Calculated properties

Cu$_2$PdTi$_2$ in P4/nmm, tetragonal
functional: r2SCAN
CIELAB lightness L*: 77
a* coordinate in CIELAB color space: -1
CIE b*: 8
CIELAB chroma C*: 8

Cu$_2$IrNi in C2/m, monoclinic
functional: r2SCAN
CIELAB lightness L*: 84
a* coordinate in CIELAB color space: 0.00
CIE b*: 3
CIELAB chroma C*: 3

Sn$_2$Cu$_2$La in P2$_1$/m, monoclinic
functional: r2SCAN
CIELAB lightness L*: 77
a* coordinate in CIELAB color space: 0.00
CIE b*: 1
CIELAB chroma C*: 1

Hf4WZn3 in P4/mmm
functional: r2SCAN
CIELAB lightness L*: 76
a* coordinate in CIELAB color space: 0.00
CIE b*: 2
CIELAB chroma C*: 2